Formula, Space group, Functional, Density of states within about 0.4 eV of the Fermi level [states/eV per atom]
tetragonal Zr2NiCu3Si4 (zirconium nickel copper silicide), P-4m2, SOGGA, 0.243